First-principles data

compound	space group	method	remark	result
YZn3	Pnma	DFT-r2SCAN	-	density ρ 6.55 g cm⁻³; energy relative to competing phases -4 meV atom⁻¹; cohesive energy of the solid 2.54 eV/atom; density of states at the Fermi level 0.42 per eV per atom
erbium trichloride (ErCl3)	Fddd	DFT-HSE06	4f levels left out	calculated VBM–CBM gap 6.10 eV
BaPbFeNbO6	Pmn21	DFT-r2SCAN	-	magnetization M 0.00 μB per atom
Mg7CdO8	R-3m	DFT-HSE06	-	magnetization M 0.00 μB per atom